Computed values

Within BEEF-vdW, monoclinic sodium hydrogen selenide in #11 is found to have a bulk modulus of 18 GPa. Within MACE-MPA-0 (machine-learned potential), NbSeS in P-3m1 (P-3m1 order with 12% unlike pairs) (remark: doubtful: it includes the strain energy of another functional's geometry) is found to have a formation energy of -0.89 eV/atom. Within PET-MAD-S 1.6 (machine-learned potential), Ga5P2AsSb2 in R3m is found to have an elastic constant C44 of 34.03 GPa, a Poisson's ratio (Hill average) of 0.244, a Vickers hardness (empirical estimate) of 5.717 GPa, a longitudinal speed of sound in a polycrystal of 4.718 km/s, a transverse speed of sound in a polycrystal of 2.745 km/s and an elastic Debye temperature of 313.9 K. A nanosheet of Ag2BrI was studied in PBEsol+D3(BJ)+U (remark: doubtful), where its electron affinity equals 4.30 eV.